Calculated properties

compound  space group  case  theory  remark  result
clean NiSi(010) (Pnma setting, b the shortest axis)  -  C atom (bonded to H and 2 C, and to Si of the surface) of intact adsorbed pyrrole, coverage 0.89 per nm²  PBEsol ΔSCF on r²SCAN+rVV10 geometries  not checked against measurements; the thin slab distorts; the surface is metastable, as it has a lower form  core-level C 1s binding-energy shift (relative to C bonded to H and 2 C in gaseous pyrrole, after adding the adsorbate-free surface's work function) -0.60 eV
Ti3SiC2  P63/mmc  Cd migration by the vacancy mechanism, on Si's site, paired with a vacancy of Si  r2SCAN meta-GGA  this method missed its lab check  activation energy of diffusion at a fixed vacancy concentration 0.84 eV
reaction SiH3N(CH3)2* → N(CH3)2* + SiH3* on Si-terminated PtSi(011) (axes b < a < c) precovered with 3.8 N(CH3)2 per nm²  -  1.58 nm² cell  harmonic transition-state theory on optB88-vdW//rev-vdW-DF2  the same calculation in rev-vdW-DF2 missed its lab check on clean surfaces' barriers; may be too fast, as any rise to the separated fragments isn't counted  log10 of the forward rate constant in s⁻¹ at 200 °C 7.8; log10 of the forward rate constant in s⁻¹ at 300 °C 8.7; log10 of the forward rate constant in s⁻¹ at 400 °C 9.3
Si  -  Ga-B pair (Ga_Si–B_Si), net spin 0 μB at charge 0 and 1 μB at charge -1  HISS  the spin is unsure; such values missed their lab check  energy released on relaxing charge state 0 from the equilibrium geometry of charge state -1 to its own 0.37 eV; HR factor, q = 0, starting at the q = -1 geometry 24; effective vibrational energy ħΩ of the charge 0 state along the 0/-1 configuration coordinate 16 meV; energy released on relaxing charge state -1 from the equilibrium geometry of charge state 0 to its own 0.44 eV; HR factor, q = -1, starting at the q = 0 geometry 24; effective vibrational energy ħΩ of the charge -1 state along the 0/-1 configuration coordinate 18 meV
Ag diffusion along the coincidence interface between Ru (0001) and the Ti-terminated (111) face of TiN  -  matched at 16:13 surface cells, rotated by 13.9°, TiN strained by 0.3% and 0.3%  r2SCAN meta-GGA  this method missed its lab check; an idealized interface  sum of migration energy along [2-1-10] and any defect formation energy 3.79 eV; sum of migration energy along [01-10] and any defect formation energy 3.79 eV; activation energy in the easiest direction minus the bulk value -1.00 eV; activation energy in the easiest direction minus the bulk value, plus the segregation energy -1.75 eV
elementary step CH3OH* → CH2OH* + H* on CH3-covered Ru(0001) with 5.9 preadsorbed CH3 per nm²  -  1.02 nm² cell  optB88-vdW//rev-vdW-DF2  the same calculation in rev-vdW-DF2 missed its lab check on clean surfaces' barriers; any barrier to entering the layer is left out  energy of the activated complex relative to the reactant in the gas phase 0.17 eV
first intermediate in the NH3-assisted hydrolysis of the Si-N bond of the silicon nitride cluster model Si(NH2)F2-N(SiH3)2 in aqueous solution  -  3 further explicit waters, etchant at 1 mol/L, associative path; at this point: adduct  B3LYP-D4/C-PCM  -  Si–N_LG distance (LG: leaving group) 1.742 Å; new Si–O bond length 1.904 Å; bond angle between the newly attached and departing groups 89 degrees
the aqueous cleavage of the Si-Si bond of SiF3-Si(SiH3)(GeH3)2 (a cluster model of SiGe) by F⁻  -  3 further explicit waters, etchant at 1 mol/L, an alternative to the lowest path found, associative path  PBE0-D3(BJ)/SMD//B3LYP-D4  this method missed its lab check; rough, as a constrained structure stands in for a saddle  Δ‡G at 25 °C (greatest increase from the reactants or any preceding local minimum) 51.1 kJ mol⁻¹
gaseous SbCl2(OtBu)  -  name: (tert-butoxo)dichloroantimony  B2GP-PLYP-D3(BJ)//ωB97X-D3(BJ)  not checked against measurements; the ion is at best metastable  adiabatic IP 9.45 eV
the aqueous equilibrium [Cd(C2H3O2)(H2O)6]⁺ + C2H3O2⁻ ⇌ [Cd(C2H3O2)2(H2O)3] + 3 H2O  -  ligand, in any protonation state: acetate  r²SCAN-D4/SMD//B3LYP-D4 with no outer waters  the same calculation in ωB97M-V/SMD missed its lab check; the method's mean absolute error on like measurements is 10.1 log units  log K for binding at 25 °C 9.2
amorphous Ga-Zn oxide (Ga:Zn = 1:5)  -  Zn atom (bonded to 4 O; 2.97 Å from the defect) at interstitial H (charge -1; as H on metal; nearest metals Zn at 1.6 Å, Zn at 1.7 Å, Zn at 2.7 Å, Zn at 2.9 Å and Zn at 3.0 Å)  LAK on r²SCAN geometries  such values missed their lab check; a learned potential made the glass; usually not the lowest form at this charge; includes a lasting rearrangement of the glass  electric quadrupole interaction constant C_Q(⁶⁷Zn) -16.1 MHz
amorphous InGaO_x (In/Ga = 2/1)  -  O atom (neighbours Ga at 1.84 Å (which has 5 O), In at 2.10 Å (5 O), In at 2.52 Å (7 O), In at 2.57 Å (6 O)), defect-free, quenched sample 4, 1 eV broadening, energy scale calibrated to ZnO's measured peak  r²SCAN with half a core hole  not checked against measurements; a learned potential made the glass  O K-edge σ_abs at peak 1 of 3 1.14 Mb; maximum cross-section σ_max of O K-edge absorption peak 2 of 3 1.01 Mb; photoabsorption cross-section σ at the 3rd of 3 O K-edge peaks 0.68 Mb
amorphous In-Ga-Zn oxide (In:Ga:Zn = 2:3:1)  -  O atom (bonded to 2 Ga and 1 Zn; to 2 Ga and 2 Zn without the defect; 1.77 Å from the defect) at an O vacancy (charge 0; the missing O was bonded to 2 Ga and 1 Zn; nearest metals Ga at 0.9 Å, Ga at 2.0 Å, Zn at 2.2 Å, Zn at 2.9 Å and Ga at 3.2 Å)  r2SCAN meta-GGA  such values missed their lab check; a learned potential made the glass; includes a lasting rearrangement of the glass; the sign means little, as η is near 1  electric quadrupole coupling constant C_Q of the O-17 nucleus 3.71 MHz; quadrupolar asymmetry parameter ηQ 0.91
BP (space group F-43m) doped with S to 1.3×10²¹ cm⁻³ (3.12% substitution of P)  -  periodic array of neutral dopants, at the undoped r2SCAN lattice, no spin-orbit coupling  HSE06 on r²SCAN geometries  not checked against measurements  doped-to-undoped band velocity ratio at the Fermi surface, corrected for supercell band folding 0.96; spectral weight of the band crossing EF after unfolding 88 %; S contribution to the band at the Fermi level 5.1 %; projection of the pristine host band onto the atom the dopant replaces, at the Fermi surface 1.9 %
ordered Hf0.5Zr0.5O2  Pc  Ta-Ga pair (Ta_Hf–Ga_Hf), polar orthorhombic phase, Hf and Zr in alternate (001) planes, charge -1, spin 1/2, about C1 symmetry, nucleus: Zr with 7 O at 2.08 to 2.29 Å, 3.39 Å from the atom with the most spin  r²SCAN on HSE06 geometries  -  Voronoi spin population of the atom 0.017 electrons
CH3OH* → CH3O* + H* on Al/Ru-terminated RuAl(110)  -  -  rev-vdW-DF2  this method missed its lab check  activation energy (Ea) relative to the adsorbed reactant state 0.53 eV; energy of the activated complex relative to the reactant in the gas phase -0.16 eV